NdCrOS2 (C2/m, monoclinic), at 300 K by DFT (r2SCAN) => κL,a 7.1 W m-1 K-1, lattice thermal conductivity κl in the b direction 12 W m-1 K-1, LTC along the c-axis 6.1 W m-1 K-1
CaMgF4 (C2/c, monoclinic), at 300 K by DFT (r2SCAN) => κL,a 4.9 W m-1 K-1, lattice thermal conductivity κl in the b direction 3.5 W m-1 K-1, LTC along the c-axis 4.8 W m-1 K-1